NaBaHgBi in F-43m, (110) surface, 5.7 Å film | r²SCAN | electron affinity (EA): 2.24 eV
Rh₂Pd₁₃ in P1̄, no. 2, (010) facet, 11.6 Å thick | r²SCAN | D(E) averaged from about 0.2 eV below to about 0.2 eV above EF: 1.159 states/eV per atom | spin polarization near EF: -56.32 %
CaMg₂La in Fm3̄m, no. 225, neutral vacancy on the Ca sublattice, 32-atom supercell, elemental reference states | PET-OMat-S (machine-learned potential) | defect formation energy: 1.74 eV
Ta₂WMo₈ in C2/m, no. 12, (100) facet, 15.5 Å thick | PBEsol+DMFT | maximum long-time d-shell magnetic moment in the paramagnetic phase: 0.149 μ_B | maximum equal-time d-shell moment: 1.798 μ_B | mass enhancement m*/m: 1.077
Pt₂Cu₄Al in Cm, no. 8 | HSE06 | D(E) averaged from about 0.4 eV below to about 0.4 eV above EF: 0.286 states/eV per atom
Ni3Ti-type TiPd₃, substitutional Gd on the Ti site (site 2 of 2), 1 in every 12 substituted | PBEsol | spin polarization near EF: -0.46 % | total spin magnetic moment of the cell: 6.988 μ_B | maximum local spin moment: 6.952 μ_B
IrAl₃ in Pnma, no. 62, (100) facet, 10.6 Å thick | PBEsol | D(E) averaged from about 0.2 eV below to about 0.2 eV above EF: 0.470 states/eV per atom
MgCdZn₂TeSe₃ in Pm, no. 6 | PBEsol | cell volume per atom: 26.2 A^3/atom
TaW₄Mo in P2₁/m, no. 11, substitutional Zr on the Ta site, 1 in every 4 substituted | r²SCAN | unit-cell parameter a: 5.520 Å | cell length b: 4.510 Å | length of lattice vector c: 7.838 Å | doped-site bond distance d_avg, averaged over the 8 nearest neighbours: 2.804 Å | relative change in volume per atom: 0.685 %
half-Heusler MgCuSb, (110) facet, 4.4 Å thick | r²SCAN | electron work function: 3.73 eV
Pd₆Au₂Ag in C2/m, no. 12 | PBEsol | cell volume per atom: 15.3 A^3/atom
Y₅ScCu₄ in P4/mmm, no. 123, neutral Sc-on-Cu antisite defect (site 1 of 2), 40-atom supercell, elemental reference states | r²SCAN | defect formation energy: 1.63 eV